When the elementary step SiClCH3* + * → SiCH3* + Cl* on Ru(0001) is calculated with harmonic transition-state theory on optB88-vdW//rev-vdW-DF2 (remark: the same calculation in rev-vdW-DF2 missed its lab check on barriers), the log10 of the forward rate constant in s⁻¹ (200 °C) is 11.9, the log10 of the forward rate constant in s⁻¹ (300 °C) is 12.0, the log10 of the forward rate constant in s⁻¹ (400 °C) is 12.1 and the log10 of the backward rate constant in s⁻¹ (300 °C, per site at unit coverages) is 5.9.
We ran harmonic transition-state theory on rev-vdW-DF2 on the reaction CH2CCH* → CHCCH* + H* on Mo(321) (remark: this method missed its lab check on barriers) and found that its log10 of the forward rate constant in s⁻¹ (200 °C) is 8.3, its log10 of the forward rate constant in s⁻¹ (300 °C) is 9.2, its log10 of the forward rate constant in s⁻¹ (400 °C) is 9.8 and its log10 of the backward rate constant in s⁻¹ (300 °C, per site at unit coverages) is 4.6.
When H transfer from adsorbed cyclo[CH2CH2CHCHCH] to the Rh(111) surface to form adsorbed cyclopentadiene is calculated with harmonic transition-state theory on r²SCAN+rVV10//rev-vdW-DF2 (remark: the same calculation in rev-vdW-DF2 missed its lab check on barriers; the saddle is mainly another motion than the bond's breaking; the slab's lower magnetic state isn't used), the log10 of the forward rate constant in s⁻¹ (200 °C) is 8.8, the log10 of the forward rate constant in s⁻¹ (300 °C) is 9.4, the log10 of the forward rate constant in s⁻¹ (400 °C) is 9.9 and the log10 of the backward rate constant in s⁻¹ (300 °C, per site at unit coverages) is 4.8.